First-principles data

[r²SCAN on r²SCAN+rVV10 geometries] 2H-WS2 (P63/mmc) substitutionally doped with bromine to 5.7×10²⁰ cm⁻³ (1.56% of the sulfur sites), layered bulk, ordered array of neutral dopants, undoped r2SCAN+rVV10 cell (remark: not checked against measurements): Δ(EF − E_CBM) on switching on spin-orbit coupling for the pristine host in the rigid-band approximation (RBA) at the same n-type carrier density = -0.004 eV
[LAK on r²SCAN geometries] a-GaZnO (Ga:Zn = 2:1), Zn atom (neighbours O at 1.92, 1.96, 1.97 and 1.99 Å; H at 1.77 Å; nearest metal Ga at 2.91 Å; 1.77 Å from the defect) at an O vacancy holding two H (charge +1; as two H on metals; the missing O was bonded to 2 Ga and 2 Zn; nearest metals Ga at 2.2 Å, Zn at 2.4 Å, Ga at 2.4 Å, Zn at 2.6 Å and Ga at 3.6 Å) (remark: a learned potential made the glass; the isotropic part lacks core polarization; this form is never the stable one in HSE06): isotropic ⁶⁷Zn hyperfine coupling constant = -40.7 MHz, smallest-magnitude principal value of the ⁶⁷Zn hyperfine tensor = -25.1 MHz, principal value of A(⁶⁷Zn) with the second-largest magnitude = -39.0 MHz, zinc-67 principal hyperfine parameter A of largest magnitude = -58.1 MHz
[ωB97M-V//ωB97X-D3(BJ)] the gas-phase dissociative ionization e⁻ + MnOBr2 → MnOBr + Br⁺ + 2 e⁻ (remark: not checked against measurements; spin-contaminated): 0 K thermochemical threshold energy = 13.73 eV
[ωB97M-V//ωB97X-D3(BJ)] gas-phase ion-pair formation e⁻ + SnMe2(CF3) → SnMe(CF3)⁻ + CH3⁺ + e⁻ (remark: not checked against measurements): 0 K thermochemical threshold energy = 9.88 eV
[ωB97M-V//r²SCAN+rVV10] CH4/Si(110):H, with each top-layer Si bonded to a single H, non-dissociative adsorption, θ = 0.80 nm⁻² (remark: not checked against measurements): ΔE_ads (negative means binding) = -0.12 eV
[HISS] 4H-SiC, platinum incorporated on the silicon sublattice (Pt_{Si}), at a hexagonal (h) Si lattice site, total spin moment 0 μB in the +2 charge state and 1 μB in the +1 charge state (remark: such values missed their lab check): emission FWHM at 0 K for electron capture in charge state +2 = 0.37 eV
[r²SCAN molecular dynamics] β-Si3N4(0001) with 6.0 F and 6.0 NH per nm², recoil ejection of NH from the surface, recoil: 12.06 eV to whole NH, direction: outward normal, N-Si bonds to surface: 2, depth of group's N below highest atom: 1.32 Å, cell: 1.50 nm², temperature: 0 K, one trajectory: magnetization integrated over the atomic spheres of the NH at 4.46 fs = 0.00 μB, magnetization integrated over the atomic spheres of the NH at 9.73 fs = 0.00 μB, magnetization integrated over the atomic spheres of the NH at 16.45 fs = 0.38 μB, magnetization integrated over the atomic spheres of the NH at 24.87 fs = 0.88 μB, magnetization integrated over the atomic spheres of the NH at 35.13 fs = 0.97 μB, magnetization integrated over the atomic spheres of the NH at 47.59 fs = 1.12 μB
[B3LYP-D4/C-PCM] transition state in the aqueous cleavage of the Zn-O bond of Zn(OH)(H2O)2-OZn(OH)(H2O)2 (a cluster model of an oxide of In, Ga, Zn or Sn, such as IGZO or ITO) by water (helped by NH3), 3 further explicit waters, etchant at 1 mol/L, hydrolysis; at this point: Zn-O breaks: Zn–O distance to the leaving group = 2.955 Å, magnitude of the unstable-mode frequency = 136 cm-1
[one-shot HSE06 on r²SCAN+rVV10 orbitals and geometries] unsupported 6-cation-layer (001) slab cleaved from ferroelectric o-HfO2 (Pca21), polar axis: c, in-plane lattice: relaxed, areas: as cut, surfaces: bare, face labels: by as-cut polarization (remark: not checked against measurements; the film left that phase as it relaxed, and what it became depends on the search): slab energy in excess of the bulk crystal divided by the total area of both surfaces = 1.147 J m-2, energy with respect to the bulk monoclinic (P21/c) phase = 384.6 meV per cation
[transition-state theory on ωB97M-V//r²SCAN+rVV10] a-SiO2 with a surface OH coverage of 4.1 per nm², reaction WF6 → WF5* + F* at a full inhibitor layer of (dimethylamino)trimethylsilane (bound by SiMe3(NMe2) + H* → SiC3H9* + C2H7N; 2.8 per nm²), less one molecule per cell,, supercell area 1.45 nm², p_gas = 10 Pa (remark: not checked against measurements; an unconfirmed saddle; one patch of a glass that a learned potential made; the slab has a lower form; with estimated vibrations): log10 of the forward rate constant from the adsorbed state (s⁻¹) at 400 °C = 6.7
[HSE06+rVV10 on r²SCAN+rVV10 geometries] one Ru atom on free-standing monolayer 1H-WSe2 with a vacancy of one W and three of its Se neighbours (cut from the upper face) (remark: the same calculation in r2SCAN+rVV10 missed its lab check): depth of the deepest binding site below the free-atom energy (positive if bound) = 6.58 eV, relative energy of the permeation transition state (reference: isolated atom) = -5.66 eV, energy relative to an adatom on the pristine sheet at its deepest site = -4.63 eV, ETS for penetration vs. adatom on the pristine sheet = -3.71 eV
[r²SCAN+rVV10 on rev-vdW-DF2 geometries] unmodified platinum (111), ordered monolayer of the thiol C12H26S (R-SH → RS* + ½ H2, R = dodecyl), Γ = 4.28 molecules nm⁻², 2/cell (remark: this kind of calculation missed its lab check; such changes were mostly too negative): overlayer-induced change in work function ΔW = -2.18 eV
[RPBE//rev-vdW-DF2] CH3CCHCCH adsorbate on the Ni/Si-terminated NiSi(111) facet (remark: the same calculation in rev-vdW-DF2 missed its lab check): formation energy w.r.t. CH4(g) + H2(g) = 6.07 eV
[r²SCAN+rVV10//rev-vdW-DF2] reaction of adsorbed CpTiCl3 with adsorbed AlH3 to give adsorbed CpTiCl2 and AlH3Cl on Al3Ti(110) with Al termination (remark: this method puts whole depositions too far uphill; may include the slab's own magnetism): ΔE_rxn (species adsorbed separately) = -1.07 eV
[DFT-r2SCAN] cation-codoped polar orthorhombic HfO2 containing Lu (12.5% of cation sites) and Ta (12.5% of cation sites), zero stress, single Hf24Lu4Ta4O64 SQS, single domain, axis 1 ∥ long axis, axis 3 ∥ P (fluorite reference) (remark: not checked against measurements): piezoelectric constant e33 = -1.32 C m⁻², piezoelectric constant e31 = -2.10 C m⁻², piezoelectric constant e32 = -1.51 C m⁻², piezoelectric constant e15 = -0.34 C m⁻², piezoelectric constant e24 = 0.67 C m⁻²
[DFT (LDA)] AlN (wurtzite), Zn content 16.7% and Ti content 16.7% of cation sites, (0001) film, biaxial strain ε = 0%, one Al32Zn8Ti8N48 quasirandom cell, no domain walls (remark: not checked against measurements): piezoelectric constant e33 = 1.82 C m⁻², piezoelectric constant e31 = -0.62 C m⁻², piezoelectric constant e15 = -0.28 C m⁻², e31,eff of a substrate-clamped thin film = -1.45 C m⁻²